Relaxed structures from a DFT study of ZnEt2 adsorbed on bare amorphous HfO2

They can include metastable forms and reference structures, such as a clean host or a free molecule. Learned potentials proposed many of the starting structures, and made any amorphous part.

A slab (C4H16Hf28O59Zn), relaxed in r2SCAN+rVV10 with the first 49 atoms held:
108
Lattice="11.0452 0 0 -0.3012 10.8186 0 0 0 35" pbc="T T F"
H 3.936 6.808 5
O 4.146 7.473 5.655
H 0.503 1.544 6.021
H 2.618 3.776 6.006
O 1.034 0.885 6.479
O 1.971 3.436 6.627
H 6.892 8.544 6.691
O 1.544 9.102 6.869
O 9.528 8.735 7.066
Hf 3.057 7.979 7.209
H 4.377 10.627 7.22
O 2.018 6.307 7.3
O 4.565 9.685 7.311
O 6.901 8.257 7.61
Hf -0.088 9.996 7.559
O 10.165 4.413 7.75
Hf 2.333 1.742 7.914
O 4.261 1.958 7.916
Hf 1.026 4.792 7.981
H 6.879 6.044 7.958
O 9.872 0.572 8.287
O 6.962 5.309 8.578
O 7.571 2.533 8.751
Hf 8.725 8.243 8.782
O 1.72 0.124 8.932
Hf 5.617 9.168 9.042
O 1.548 3.061 9.13
Hf 8.717 4.309 9.109
O 3.958 7.954 9.117
Hf 5.618 2.347 9.356
O 9.403 6.454 9.389
O 10.53 9.066 9.431
O 5.564 0.263 9.567
Hf 8.797 1.012 9.78
O 7.66 9.826 9.836
O 0.983 5.385 9.872
O 5.046 4.194 9.951
O 6.887 7.56 9.973
O 9.74 2.813 10.215
Hf 6.206 5.764 10.69
O 1.466 8.172 10.661
Hf 0.733 10.249 10.7
Hf -0.152 6.857 10.828
Hf 0.517 3.438 10.92
O 7.726 4.499 10.956
O 4.279 2.079 11.061
O 6.846 1.814 11.203
Hf 3.387 7.977 11.179
O 5.192 9.052 11.168
O 9.947 0.197 11.286
O 4.166 6.136 11.329
O 0.994 1.499 11.378
O 2.813 10.19 11.54
Hf 5.155 0.304 11.634
O 10.321 5.061 11.623
Hf 3.993 3.962 11.741
O 9.409 8.086 11.836
Hf 7.381 8.716 11.754
O 2.019 4.132 12.149
O 6.756 6.887 12.418
Hf 7.445 3.103 12.644
O 5.755 4.409 12.642
O 6.68 10.45 12.575
O 0.456 9.923 12.735
Hf 10.754 1.051 13.031
O 0.478 6.864 12.974
O -0.052 3.142 13.213
O 3.047 8.109 13.256
O 8.758 1.668 13.408
O 4.455 0.256 13.509
O 3.794 2.858 13.519
Hf 10.386 5.168 13.616
O 8.387 4.705 13.694
Hf 10.221 8.555 13.794
Hf 2.301 10.153 13.759
O 7.911 8.665 13.939
Hf 1.938 3.327 14.025
O 1.566 1.254 14.105
O 6.296 2.433 14.2
Hf 7.537 6.501 14.208
O 3.383 5.181 14.296
Hf 7.639 10.785 14.275
O 9.666 10.454 14.422
Hf 2.114 6.82 14.485
Hf 5.071 4.101 14.749
O 9.537 6.782 14.665
O 0.933 4.995 14.865
O 0.978 8.622 14.862
Hf 4.889 1.01 15.311
O 6.207 5.682 15.329
H 4.074 7.103 15.646
O 6.604 0.107 15.693
O 3.086 10.459 15.655
O 4.43 2.796 16.1
C 3.308 7.275 16.43
H 2.993 6.257 16.731
Zn 1.99 9.043 16.681
H 10.097 9.94 16.977
H 10.148 8.206 17.275
H 4.546 8.821 17.368
C 4.132 7.839 17.609
C 10.347 9.184 17.728
H 4.975 7.18 17.836
C 0.761 9.313 18.179
H 3.534 7.939 18.516
H 9.635 9.302 18.553
H 0.924 10.297 18.628
H 0.969 8.584 18.969

A slab (C4H16Hf28O59Zn), relaxed in r2SCAN+rVV10 with the first 49 atoms held:
108
Lattice="11.0452 0 0 -0.3012 10.8186 0 0 0 35" pbc="T T F"
H 3.936 6.808 5
O 4.146 7.473 5.655
H 0.503 1.544 6.021
H 2.618 3.776 6.006
O 1.034 0.885 6.479
O 1.971 3.436 6.627
H 6.892 8.544 6.691
O 1.544 9.102 6.869
O 9.528 8.735 7.066
Hf 3.057 7.979 7.209
H 4.377 10.627 7.22
O 2.018 6.307 7.3
O 4.565 9.685 7.311
O 6.901 8.257 7.61
Hf -0.088 9.996 7.559
O 10.165 4.413 7.75
Hf 2.333 1.742 7.914
O 4.261 1.958 7.916
Hf 1.026 4.792 7.981
H 6.879 6.044 7.958
O 9.872 0.572 8.287
O 6.962 5.309 8.578
O 7.571 2.533 8.751
Hf 8.725 8.243 8.782
O 1.72 0.124 8.932
Hf 5.617 9.168 9.042
O 1.548 3.061 9.13
Hf 8.717 4.309 9.109
O 3.958 7.954 9.117
Hf 5.618 2.347 9.356
O 9.403 6.454 9.389
O 10.53 9.066 9.431
O 5.564 0.263 9.567
Hf 8.797 1.012 9.78
O 7.66 9.826 9.836
O 0.983 5.385 9.872
O 5.046 4.194 9.951
O 6.887 7.56 9.973
O 9.74 2.813 10.215
Hf 6.206 5.764 10.69
O 1.466 8.172 10.661
Hf 0.733 10.249 10.7
Hf -0.152 6.857 10.828
Hf 0.517 3.438 10.92
O 7.726 4.499 10.956
O 4.279 2.079 11.061
O 6.846 1.814 11.203
Hf 3.387 7.977 11.179
O 5.192 9.052 11.168
O 9.947 0.197 11.286
O 4.166 6.136 11.329
O 0.994 1.499 11.377
O 2.813 10.19 11.54
Hf 5.155 0.304 11.634
O 10.321 5.061 11.623
Hf 3.993 3.962 11.742
O 9.409 8.086 11.836
Hf 7.381 8.716 11.754
O 2.019 4.132 12.149
O 6.756 6.887 12.418
Hf 7.445 3.103 12.644
O 5.755 4.408 12.642
O 6.68 10.45 12.574
O 0.455 9.924 12.735
Hf 10.754 1.051 13.032
O 0.478 6.864 12.973
O -0.052 3.142 13.213
O 3.048 8.109 13.256
O 8.758 1.668 13.408
O 4.455 0.254 13.509
O 3.794 2.857 13.519
Hf 10.386 5.168 13.616
O 8.387 4.705 13.693
Hf 10.221 8.554 13.794
Hf 2.3 10.153 13.758
O 7.911 8.665 13.939
Hf 1.938 3.327 14.025
O 1.566 1.254 14.104
O 6.296 2.432 14.2
Hf 7.537 6.501 14.208
O 3.383 5.181 14.295
Hf 7.639 10.785 14.275
O 9.666 10.454 14.423
Hf 2.114 6.821 14.485
Hf 5.071 4.101 14.749
O 9.537 6.782 14.664
O 0.933 4.995 14.864
O 0.98 8.623 14.86
Hf 4.889 1.01 15.311
O 6.208 5.681 15.33
H 4.074 7.099 15.648
O 6.604 0.107 15.693
O 3.085 10.459 15.655
O 4.431 2.795 16.1
C 3.307 7.276 16.43
H 2.992 6.259 16.737
Zn 1.988 9.049 16.68
H 10.044 9.754 16.932
H 10.209 8.04 17.305
H 4.546 8.828 17.358
C 4.132 7.847 17.605
C 10.339 9.048 17.715
H 4.976 7.19 17.835
C 0.738 9.294 18.166
H 3.536 7.952 18.513
H 9.616 9.155 18.531
H 0.831 10.304 18.576
H 0.99 8.613 18.985

A slab (C4H16Hf28O59Zn), relaxed in r2SCAN+rVV10 with the first 49 atoms held:
108
Lattice="11.0452 0 0 -0.3012 10.8186 0 0 0 35" pbc="T T F"
H 3.936 6.808 5
O 4.146 7.473 5.655
H 0.503 1.544 6.021
H 2.618 3.776 6.006
O 1.034 0.885 6.479
O 1.971 3.436 6.627
H 6.892 8.544 6.691
O 1.544 9.102 6.869
O 9.528 8.735 7.066
Hf 3.057 7.979 7.209
H 4.377 10.627 7.22
O 2.018 6.307 7.3
O 4.565 9.685 7.311
O 6.901 8.257 7.61
Hf -0.088 9.996 7.559
O 10.165 4.413 7.75
Hf 2.333 1.742 7.914
O 4.261 1.958 7.916
Hf 1.026 4.792 7.981
H 6.879 6.044 7.958
O 9.872 0.572 8.287
O 6.962 5.309 8.578
O 7.571 2.533 8.751
Hf 8.725 8.243 8.782
O 1.72 0.124 8.932
Hf 5.617 9.168 9.042
O 1.548 3.061 9.13
Hf 8.717 4.309 9.109
O 3.958 7.954 9.117
Hf 5.618 2.347 9.356
O 9.403 6.454 9.389
O 10.53 9.066 9.431
O 5.564 0.263 9.567
Hf 8.797 1.012 9.78
O 7.66 9.826 9.836
O 0.983 5.385 9.872
O 5.046 4.194 9.951
O 6.887 7.56 9.973
O 9.74 2.813 10.215
Hf 6.206 5.764 10.69
O 1.466 8.172 10.661
Hf 0.733 10.249 10.7
Hf -0.152 6.857 10.828
Hf 0.517 3.438 10.92
O 7.726 4.499 10.956
O 4.279 2.079 11.061
O 6.846 1.814 11.203
Hf 3.387 7.977 11.179
O 5.192 9.052 11.168
O 9.936 0.174 11.291
O 4.146 6.123 11.338
O 0.974 1.494 11.361
O 2.826 10.189 11.509
Hf 5.115 0.278 11.624
O 10.297 5.047 11.591
Hf 3.959 3.941 11.746
Hf 7.383 8.727 11.743
O 9.412 8.08 11.845
O 2.005 4.138 12.193
O 6.758 6.898 12.413
Hf 7.436 3.101 12.634
O 5.725 4.434 12.64
O 6.671 10.445 12.57
O 0.475 9.909 12.752
O 0.488 6.848 12.9
Hf 10.746 1.034 13.015
O -0.083 3.122 13.231
O 3.072 8.122 13.264
O 8.744 1.661 13.395
O 4.469 0.286 13.502
O 3.768 2.924 13.628
Hf 10.336 5.136 13.569
O 8.349 4.715 13.698
Hf 10.25 8.58 13.793
O 7.921 8.679 13.941
Hf 2.331 10.173 13.884
O 1.556 1.217 14.052
O 6.302 2.507 14.205
Hf 1.875 3.272 14.155
Hf 7.562 6.557 14.198
Hf 1.984 6.819 14.346
Hf 7.637 10.784 14.264
O 9.674 10.457 14.443
O 3.392 5.283 14.539
O 9.562 6.788 14.627
Hf 5.122 4.228 14.73
O 0.872 5.057 14.783
O 1.004 8.528 14.891
Hf 4.914 1.116 15.282
O 6.239 5.779 15.35
O 6.602 0.157 15.664
O 3.111 10.68 15.658
H 0.587 2.558 15.85
O 4.575 2.942 16.205
H 3.434 7.18 16.199
C 1.274 2.928 16.634
H 1.714 6.78 16.703
Zn 2.985 4.036 16.866
C 2.755 6.945 17.04
H 2.004 0.924 17.09
H 0.665 3.707 17.109
C 1.503 1.752 17.591
H 2.702 7.877 17.61
C 3.28 5.734 17.814
H 0.561 1.384 18.01
H 4.339 5.885 18.043
H 2.128 2.043 18.443
H 2.762 5.688 18.777

A slab (C4H16Hf28O59Zn), relaxed in r2SCAN+rVV10 with the first 49 atoms held:
108
Lattice="11.0452 0 0 -0.3012 10.8186 0 0 0 35" pbc="T T F"
H 3.936 6.808 5
O 4.146 7.473 5.655
H 0.503 1.544 6.021
H 2.618 3.776 6.006
O 1.034 0.885 6.479
O 1.971 3.436 6.627
H 6.892 8.544 6.691
O 1.544 9.102 6.869
O 9.528 8.735 7.066
Hf 3.057 7.979 7.209
H 4.377 10.627 7.22
O 2.018 6.307 7.3
O 4.565 9.685 7.311
O 6.901 8.257 7.61
Hf -0.088 9.996 7.559
O 10.165 4.413 7.75
Hf 2.333 1.742 7.914
O 4.261 1.958 7.916
Hf 1.026 4.792 7.981
H 6.879 6.044 7.958
O 9.872 0.572 8.287
O 6.962 5.309 8.578
O 7.571 2.533 8.751
Hf 8.725 8.243 8.782
O 1.72 0.124 8.932
Hf 5.617 9.168 9.042
O 1.548 3.061 9.13
Hf 8.717 4.309 9.109
O 3.958 7.954 9.117
Hf 5.618 2.347 9.356
O 9.403 6.454 9.389
O 10.53 9.066 9.431
O 5.564 0.263 9.567
Hf 8.797 1.012 9.78
O 7.66 9.826 9.836
O 0.983 5.385 9.872
O 5.046 4.194 9.951
O 6.887 7.56 9.973
O 9.74 2.813 10.215
Hf 6.206 5.764 10.69
O 1.466 8.172 10.661
Hf 0.733 10.249 10.7
Hf -0.152 6.857 10.828
Hf 0.517 3.438 10.92
O 7.726 4.499 10.956
O 4.279 2.079 11.061
O 6.846 1.814 11.203
Hf 3.387 7.977 11.179
O 5.192 9.052 11.168
O 9.946 0.196 11.288
O 4.164 6.136 11.329
O 0.992 1.499 11.377
O 2.815 10.189 11.538
Hf 5.154 0.304 11.632
O 10.32 5.061 11.623
Hf 3.99 3.962 11.739
O 9.41 8.084 11.833
Hf 7.379 8.717 11.753
O 2.016 4.134 12.152
O 6.755 6.889 12.417
Hf 7.442 3.103 12.645
O 5.752 4.412 12.64
O 6.679 10.45 12.574
O 0.457 9.923 12.737
Hf 10.756 1.05 13.034
O 0.483 6.86 12.974
O -0.053 3.142 13.215
O 3.042 8.109 13.26
O 8.759 1.668 13.407
O 4.455 0.273 13.502
O 3.792 2.869 13.518
Hf 10.381 5.164 13.616
O 8.384 4.705 13.695
Hf 10.218 8.557 13.786
Hf 2.308 10.162 13.765
O 7.911 8.666 13.935
Hf 1.937 3.329 14.031
O 1.569 1.256 14.1
O 6.296 2.44 14.201
Hf 7.535 6.502 14.206
O 3.377 5.192 14.311
Hf 7.641 10.787 14.274
O 9.666 10.45 14.431
Hf 2.095 6.823 14.482
O 9.535 6.784 14.662
Hf 5.067 4.106 14.751
O 0.926 4.995 14.866
O 0.965 8.616 14.87
Hf 4.892 1.011 15.313
O 6.204 5.689 15.33
O 3.103 10.458 15.64
O 6.609 0.107 15.692
H 4.024 7.155 15.671
O 4.426 2.799 16.098
C 3.266 7.283 16.472
H 2.942 6.252 16.715
Zn 1.982 8.998 16.699
H 0.176 0.384 16.794
H 1.628 1.055 17.517
H 4.517 8.758 17.501
C 0.77 0.405 17.714
C 4.105 7.762 17.679
H 4.946 7.086 17.855
C 0.918 9.815 18.121
H 0.044 9.192 18.338
H 0.162 0.891 18.486
H 3.51 7.807 18.592
H 1.49 9.861 19.053

A slab (C4H16Hf28O59Zn), relaxed in r2SCAN+rVV10 with the first 49 atoms held:
108
Lattice="11.0452 0 0 -0.3012 10.8186 0 0 0 35" pbc="T T F"
H 3.936 6.808 5
O 4.146 7.473 5.655
H 0.503 1.544 6.021
H 2.618 3.776 6.006
O 1.034 0.885 6.479
O 1.971 3.436 6.627
H 6.892 8.544 6.691
O 1.544 9.102 6.869
O 9.528 8.735 7.066
Hf 3.057 7.979 7.209
H 4.377 10.627 7.22
O 2.018 6.307 7.3
O 4.565 9.685 7.311
O 6.901 8.257 7.61
Hf -0.088 9.996 7.559
O 10.165 4.413 7.75
Hf 2.333 1.742 7.914
O 4.261 1.958 7.916
Hf 1.026 4.792 7.981
H 6.879 6.044 7.958
O 9.872 0.572 8.287
O 6.962 5.309 8.578
O 7.571 2.533 8.751
Hf 8.725 8.243 8.782
O 1.72 0.124 8.932
Hf 5.617 9.168 9.042
O 1.548 3.061 9.13
Hf 8.717 4.309 9.109
O 3.958 7.954 9.117
Hf 5.618 2.347 9.356
O 9.403 6.454 9.389
O 10.53 9.066 9.431
O 5.564 0.263 9.567
Hf 8.797 1.012 9.78
O 7.66 9.826 9.836
O 0.983 5.385 9.872
O 5.046 4.194 9.951
O 6.887 7.56 9.973
O 9.74 2.813 10.215
Hf 6.206 5.764 10.69
O 1.466 8.172 10.661
Hf 0.733 10.249 10.7
Hf -0.152 6.857 10.828
Hf 0.517 3.438 10.92
O 7.726 4.499 10.956
O 4.279 2.079 11.061
O 6.846 1.814 11.203
Hf 3.387 7.977 11.179
O 5.192 9.052 11.168
O 9.943 0.193 11.281
O 4.165 6.134 11.326
O 0.997 1.492 11.376
O 2.812 10.188 11.531
Hf 5.17 0.303 11.634
O 10.321 5.063 11.614
Hf 4.003 3.959 11.75
O 9.409 8.094 11.841
Hf 7.391 8.71 11.754
O 2.03 4.115 12.148
O 6.765 6.884 12.421
Hf 7.452 3.109 12.641
O 5.762 4.411 12.643
O 6.693 10.445 12.573
O 0.456 9.92 12.723
Hf 10.734 1.042 13.022
O 0.445 6.88 12.98
O -0.076 3.131 13.164
O 3.068 8.134 13.273
O 8.743 1.657 13.415
O 4.472 0.226 13.506
O 3.796 2.857 13.558
Hf 10.386 5.165 13.604
O 8.395 4.707 13.686
Hf 2.316 10.094 13.713
Hf 10.253 8.551 13.814
Hf 1.911 3.264 14.005
O 7.92 8.661 13.954
O 1.515 1.251 14.114
O 6.293 2.459 14.198
Hf 7.562 6.514 14.213
O 3.466 5.259 14.274
Hf 7.64 10.768 14.283
O 9.675 10.454 14.435
Hf 2.13 6.738 14.479
O 9.556 6.777 14.681
Hf 5.093 4.153 14.765
O 0.946 4.927 14.817
O 1.03 8.708 14.877
Hf 4.903 1.094 15.265
O 6.269 5.681 15.357
O 3.018 10.599 15.649
O 6.588 0.143 15.677
O 4.467 2.851 16.12
Zn 1.589 9.855 16.649
C 2.588 6.922 16.659
H 4.765 7.078 16.671
H 3.972 8.636 16.753
H 9.593 9.32 16.842
H 2.607 5.875 17
C 3.9 7.597 17.09
H 1.735 7.365 17.192
H 10.432 7.833 17.279
C 10.145 8.822 17.647
C 0.312 9.648 18.081
H 4.026 7.604 18.178
H -0.003 10.631 18.439
H 9.437 8.669 18.468
H 0.818 9.165 18.922

A slab (C4H16Hf28O59Zn), relaxed in r2SCAN+rVV10 with the first 49 atoms held:
108
Lattice="11.0452 0 0 -0.3012 10.8186 0 0 0 35" pbc="T T F"
H 3.936 6.808 5
O 4.146 7.473 5.655
H 0.503 1.544 6.021
H 2.618 3.776 6.006
O 1.034 0.885 6.479
O 1.971 3.436 6.627
H 6.892 8.544 6.691
O 1.544 9.102 6.869
O 9.528 8.735 7.066
Hf 3.057 7.979 7.209
H 4.377 10.627 7.22
O 2.018 6.307 7.3
O 4.565 9.685 7.311
O 6.901 8.257 7.61
Hf -0.088 9.996 7.559
O 10.165 4.413 7.75
Hf 2.333 1.742 7.914
O 4.261 1.958 7.916
Hf 1.026 4.792 7.981
H 6.879 6.044 7.958
O 9.872 0.572 8.287
O 6.962 5.309 8.578
O 7.571 2.533 8.751
Hf 8.725 8.243 8.782
O 1.72 0.124 8.932
Hf 5.617 9.168 9.042
O 1.548 3.061 9.13
Hf 8.717 4.309 9.109
O 3.958 7.954 9.117
Hf 5.618 2.347 9.356
O 9.403 6.454 9.389
O 10.53 9.066 9.431
O 5.564 0.263 9.567
Hf 8.797 1.012 9.78
O 7.66 9.826 9.836
O 0.983 5.385 9.872
O 5.046 4.194 9.951
O 6.887 7.56 9.973
O 9.74 2.813 10.215
Hf 6.206 5.764 10.69
O 1.466 8.172 10.661
Hf 0.733 10.249 10.7
Hf -0.152 6.857 10.828
Hf 0.517 3.438 10.92
O 7.726 4.499 10.956
O 4.279 2.079 11.061
O 6.846 1.814 11.203
Hf 3.387 7.977 11.179
O 5.192 9.052 11.168
O 9.945 0.194 11.281
O 4.165 6.134 11.328
O 0.999 1.494 11.377
O 2.813 10.188 11.533
Hf 5.168 0.303 11.635
O 10.321 5.062 11.616
Hf 4.003 3.959 11.752
O 9.409 8.094 11.838
Hf 7.39 8.711 11.754
O 2.029 4.117 12.151
O 6.764 6.884 12.42
Hf 7.448 3.108 12.643
O 5.76 4.41 12.648
O 6.692 10.445 12.573
O 0.458 9.92 12.724
Hf 10.737 1.043 13.022
O 0.443 6.878 12.977
O -0.072 3.131 13.17
O 3.066 8.131 13.266
O 8.746 1.659 13.413
O 4.469 0.227 13.508
O 3.796 2.859 13.557
Hf 10.383 5.163 13.605
O 8.394 4.705 13.687
Hf 2.315 10.094 13.716
Hf 10.25 8.551 13.811
Hf 1.914 3.268 14.009
O 7.92 8.662 13.951
O 1.522 1.25 14.118
O 6.293 2.453 14.202
Hf 7.558 6.512 14.212
O 3.455 5.249 14.286
Hf 7.643 10.771 14.28
O 9.676 10.455 14.432
Hf 2.128 6.737 14.462
O 9.554 6.777 14.681
Hf 5.087 4.143 14.776
O 0.944 4.931 14.825
O 1.023 8.702 14.877
Hf 4.907 1.074 15.274
O 6.264 5.68 15.354
O 6.599 0.134 15.682
O 3.03 10.567 15.657
O 4.469 2.827 16.123
C 2.601 7.073 16.618
Zn 1.571 9.864 16.649
H 3.178 8.014 16.678
H 9.552 9.401 16.811
H 4.364 5.874 17.062
H 1.63 7.281 17.095
H 2.842 5.013 17.306
H 10.347 7.913 17.316
C 3.332 5.985 17.408
C 10.08 8.922 17.642
C 0.26 9.737 18.061
H -0.04 10.737 18.383
H 3.387 6.202 18.48
H 9.357 8.817 18.457
H 0.743 9.272 18.926
